With r2SCAN, we obtain for a neutral Pd vacancy (site 4 of 4) in Hf2 Pd9 Zr1 in P4/mmm (24-site supercell, all Δμ = 0 relative to the elemental phases) a ΔE_f of 2.33 eV.
Calculations on the Ge1 Mo1 Zr1 (001) surface in Pnma (thickness t = 16.6 Å) with HSE12s yield a calculated band gap E_g of 0.00 eV.
Calculations on a Mo-on-Cr substitution in L21 CrCo2Ga (on 1 of 8 sublattice sites) with PBEsol yield an energy of substitution of -0.04 eV.
Calculations on the (110) surface of ScPdAg in I4mm (9.7 Å film) with PBEsol (remark: doubtful) yield a density of states within about 0.2 eV of the Fermi energy of 0.623 states/eV per atom.
Calculations on Ag3 Mn3 Na3 S1 Te5 in P3 (distant dopant pair) with PBEsol (remark: not the ground state) yield a cell spin magnetic moment of 30 Bohr magnetons, a largest atomic spin magnetic moment of 4.244 Bohr magnetons and an energy of the pair relative to the two isolated defects of -0.035 eV.
Calculations on the Cu1 Ga1 O1 S1 (110) surface in P21/c (thickness t = 8.9 Å) with r2SCAN yield a surface energy per unit area of 0.39 J m⁻².
Calculations on the (010) surface of Ga5P3Sb2 in Imm2 (10.1 Å film) with HSE06 yield a surface energy per unit area of 0.54 J m⁻².
Calculations on Al1 Cr2 Mn3 in P4/mmm with r2SCAN yield a formation energy per atom of 0.12 eV/atom.
Calculations on the Ru1 Ta1 Ti4 (010) surface in C2/m (thickness t = 4.5 Å) with r²SCAN+D3(BJ)+SOC (remark: doubtful: it includes the strain energy of another functional's geometry) yield a surface energy per unit area of 2.56 J m⁻².
Calculations on a Ga-on-Al substitution in Al1 Ca1 Cu1 in P31m (on 1 of 9 sublattice sites) with OFR2 (remark: doubtful: it includes the strain energy of another functional's geometry) yield an energy of substitution of -0.15 eV.
Calculations on a thin (100)-oriented layer of Al2 Ba3 Ge1 Si1 (~11 Å thick, indexed on the ordered crystal's axes, outermost Al replaced by Cd) with PBEsol yield a work function φ of 3.00 eV.
With HSE06, we obtain for Ga substituting for B in Ni2B in I4/mcm (1 in 8) an energy of substitution of 1.11 eV.
Calculations on F2 O6 P2 Zr1 in P-3 with r²SCAN+D3(BJ) yield an a of 5.460 angstrom and a c-axis lattice parameter of 5.703 angstrom.
With HISS, we obtain for a neutral Hf vacancy (site 2 of 3) in Sc3Hf5N8 in R-3m (32-atom cell) a density of states within about 0.4 eV of the Fermi energy of 0.163 states/eV per atom.
Calculations on ordered ZnSnP0.5Sb1.5 in C2 with PBEsol yield a Sb–neighbour distance averaged over the 4 closest atoms of 2.724 angstrom.
With r²SCAN+SOC, we obtain for a Hf-on-Ti substitution in Cu4 In2 Mg1 Ti1 in P4/mmm (on 1 of 4 sublattice sites) an energy of substitution of -0.10 eV.